the hcp Ru(0001) / 7.3 Cl atoms per nm² / CsCl-type NiAl(110) junction (listed from the bottom up, matched at 13:7 surface cells, strained by up to 1.1%, close-packed rows parallel) was studied in DFT-r2SCAN (remark: an idealized interface; a lower structure may exist), where its Q_Bader/A of the Cl equals -5.4 e/nm².
Within DFT-r2SCAN, the bcc Mo(110) / 7.5 Cl atoms per nm² / CsCl-type NiAl(110) junction (listed bottom to top, common cell with 9:6 surface unit cells, peak strain 2.5%, successive crystals' close-packed directions rotated 16°) (remark: an idealized interface) is found to have a Q_Bader/A of the Cl of -5.0 e/nm².
the RuAl(110)/Cl/RuAl(110) sandwich (CsCl-type RuAl, 12.7 Cl atoms per nm²) (written bottom/top, parallel close-packed rows) was studied in DFT-r2SCAN (remark: an idealized interface), where its Q_Bader/A of the Cl equals -8.3 e/nm².